Simulation summary

When bis(ethylcyclopentadienyl)ruthenium adsorbed on hydroxylated wurtzite ZnO(0001) (5.6 bridging OH/nm²) (in-plane cell area 1.08 nm²) is calculated with r2SCAN+rVV10 (remark: the polar slab has an unscreened field), the shortest H–Zn distance between the molecule and the surface (H in the molecule, Zn in the surface) is 2.54 angstrom and the total Bader charge of the adsorbed molecule is -0.03 e.